DFT results

compound & space group & system & method & remark & result \\
\hline
C15 CaIr2 & Fd-3m & - & r2SCAN & - & lowest zone-center optical phonon frequency (negative if imaginary) 62.00 cm⁻¹ \\
KLiSn4I10 & I422 & - & MACE-MPA-0 (machine-learned potential) & - & lowest zone-center optical phonon frequency (negative if imaginary) -163.9 cm⁻¹ \\
HfZrO4 (HZO) & P-4m2 & - & PBEsol & - & lowest zone-center optical phonon frequency (negative if imaginary) 98.33 cm⁻¹; ⟨ε∞⟩ 5.365; mean long-wavelength refractive index 2.316; birefringence (ne − no) -0.115 \\
C2H12F6N6Ti & C2/m & at 2 GPa & PET-OMat-S+D3(BJ) (machine-learned potential) & - & lowest zone-center optical phonon frequency (negative if imaginary) 74.52 cm⁻¹ \\
CoAg2Cu & P4/mmm & - & PBEsol & - & lowest zone-center optical phonon frequency (negative if imaginary) 91.54 cm⁻¹ \\
YIrGe2 & Cmcm & - & MACE-MPA-0 (machine-learned potential) & - & lowest zone-center optical phonon frequency (negative if imaginary) -40.46 cm⁻¹ \\
Eu2InBi5 & I4/mmm & - & r2SCAN & not the ground state & lowest zone-center optical phonon frequency (negative if imaginary) 30.01 cm⁻¹ \\
Al7P2Bi3Sb2 & Cm & - & PET-MAD-S 1.6 (machine-learned potential) & - & lowest zone-center optical phonon frequency (negative if imaginary) 37.65 cm⁻¹ \\
PtNi2CuGa4 & P4mm & - & PBEsol & - & lowest zone-center optical phonon frequency (negative if imaginary) 51.16 cm⁻¹ \\
Sc4Bi2PSe & P4/mmm & - & PBEsol & - & lowest zone-center optical phonon frequency (negative if imaginary) 44.73 cm⁻¹ \\
MnCo2In & Fm-3m & - & HSE06 & doubtful & lowest zone-center optical phonon frequency (negative if imaginary) 166.3 cm⁻¹ \\
GeSiO4 & P-42_1m & +1.6% biaxial strain in the (100) plane, other dimensions held & PBEsol & - & lowest zone-center optical phonon frequency (negative if imaginary) 198.4 cm⁻¹; ⟨ε∞⟩ 4.015; mean long-wavelength refractive index 2.004 \\
Mn2Ir4TlAl & P4/mmm & - & PBEsol & not the ground state & lowest zone-center optical phonon frequency (negative if imaginary) 90.94 cm⁻¹ \\
BiGaSO6 & P312 & - & PET-OMAD-S+D3(BJ) (machine-learned potential) & - & lowest zone-center optical phonon frequency (negative if imaginary) 96.35 cm⁻¹ \\
Ti2TaMoNi2 & P4mm & - & r2SCAN & - & lowest zone-center optical phonon frequency (negative if imaginary) 53.74 cm⁻¹ \\
CuSnGeO5 & C2/c & - & SevenNet-l3i5 (machine-learned potential) & - & lowest zone-center optical phonon frequency (negative if imaginary) 41.75 cm⁻¹ \\